DFT results

compound & symmetry & system & theory & result \\
\hline
trigonal Rb$_{3}$ScP$_{2}$O$_{8}$ & P$\bar{3}$m1 & - & r²SCAN & low-frequency dielectric constant 10.8 \\
Cd2NiO4 & P4122 & - & r²SCAN+U & modulus of rigidity 39 GPa; elastic modulus 106 GPa \\
orthorhombic Be$_{2}$Ge$_{3}$O$_{8}$ & Pmn2$_{1}$ & temperature: 300 & r²SCAN & κ$_{L}$,c(300 K) from DFT (r2SCAN) + phonon BTE 15.80 W m⁻¹ K⁻¹ \\
AlSiCN & P3m1 & - & HSE06 & calculated band gap 4.41 eV \\